DFT results

According to RPBE//rev-vdW-DF2, CH2CCCHCHCHCC* dissociation into CH2CCCHCHCH* and C2* on the Al/Ir-terminated IrAl(110) surface (remark: not checked against measurements) has a ΔE_rxn (species adsorbed separately) of 0.16 eV.
According to optB88-vdW//rev-vdW-DF2, the conversion of surface-bound IrCl(CO)3 and BH2 into surface-bound Ir(CO)3 and BH2Cl on Ir(111) (remark: this method puts whole depositions too far uphill) has a ΔE_rxn (species adsorbed separately) of -0.07 eV.
At the optB88-vdW//r²SCAN+rVV10 level, the reaction O-[C3H9Si]* + Hf(NMe2)4 → O-Hf(NMe2)3* + [C3H9Si]NMe2 (Hf(NMe2)4 = tetrakis(dimethylamido)hafnium) at a full inhibitor layer of (diethylamino)trimethylsilane (bound by SiMe3(NEt2) + H* → SiC3H9* + C4H11N; 2.5 per nm²), less one molecule per cell, on amorphous HfO2 surface with an OH density of 6.7 nm⁻² (1.19 nm² of surface per supercell) (remark: not checked against measurements; one patch of a glass that a learned potential made; other bonds change too) shows a reaction energy before product desorption, relative to the separated reactants of -1.55 eV and a reaction energy from the separated reactants to the separated products of -0.52 eV.
At the RPBE//r²SCAN+rVV10 level, the reaction InCp → In* + C5H5* (InCp = (cyclopentadienyl)indium) on bare Mo(110) (1.12 nm² cell) (remark: not checked against measurements) shows a reaction energy before product desorption, relative to the separated reactants of -1.93 eV.